Simulation summary

Formula & Case & Theory & Calculated thin-slab E$_{g}$ including surface states prior to reaction [eV] & Calculated transition-state bandgap of the thin slab with surface states included [eV] & Calculated E$_{LUMO}$ − E$_{HOMO}$ of the thin slab after the step (surface states counted, any volatile product removed) [eV] \\
\hline
α-cristobalite SiO2(101) with 4.9 single silanols per nm² & reaction O-H* + SiI4 → O-SiI3* + HI (first ligand exchange), 1.63 nm² cell & r²SCAN+rVV10 & 6.71 & 2.19 & 4.07 \\